{"compound": "HfOSe", "space_group": "P4/nmm", "system": "-1.5% biaxial strain in the (110) plane", "method": "HSE06", "strain normal to the (110) plane [%]": 0.965}